According to PBE, Sn3HfO8 (space group Cmmm) (on the lattice of Sn3GeO8) has an average nearest-neighbour interatomic distance of 2.041 Å and an average of the 6 shortest interatomic distances from the Hf site of 2.053 Å.
According to r2SCAN+D3(BJ), orthorhombic MoS₈Ta₂Ti (space group Pmm2) (biaxially strained by +1% in the (010) plane, cell otherwise fixed) has an average nearest-neighbour interatomic distance of 2.443 Å, a min. Ta–1NN distance of 2.457 Å and a distance from Ta to its farthest first-shell neighbor of 2.486 Å.
At the PBEsol level, monoclinic SSe₈TeZn₁₀ (space group Cm) (biaxially strained by -3% in the (001) plane, cell otherwise fixed) shows an average nearest-neighbour interatomic distance of 2.378 Å, a min. Te–1NN distance of 2.521 Å and a distance from Te to its farthest first-shell neighbor of 2.553 Å.
At the PBE level, orthorhombic O₂Si (space group Pna2₁) ([100], [010] shear strain component = +2.25%) shows an average nearest-neighbour interatomic distance of 1.626 Å, a min. Si–1NN distance of 1.625 Å and a distance from Si to its farthest first-shell neighbor of 1.628 Å.
According to PBE+D3(BJ), orthorhombic F₂HfI₂ (space group Cmmm) (under uniaxial strain of +1.6% in the [100] direction, other dimensions fixed) has an average nearest-neighbour interatomic distance of 2.340 Å, a min. F–1NN distance of 2.069 Å and a distance from F to its farthest first-shell neighbor of 2.104 Å.
According to PBE, Bi2AlFeO6 (space group R3) (on the lattice of Bi2RuFeO6) has an average nearest-neighbour interatomic distance of 2.011 Å and an average of the 6 shortest interatomic distances from the Al site of 1.983 Å.
According to PBE, a 2D sheet of MoS₄Ta (in the unit cell of MoReS₄) has an average nearest-neighbour interatomic distance of 2.417 Å, a thickness t measured between outermost atomic centres of 3.192 Å and an average of the 6 shortest interatomic distances from the Ta site of 2.440 Å.
According to PBEsol, tetragonal Ga₂NiTa (space group I4/mmm) (in the unit cell of TaNiAl₂) has an average nearest-neighbour interatomic distance of 2.722 Å and an average of the 12 shortest interatomic distances from the Ga site of 2.735 Å.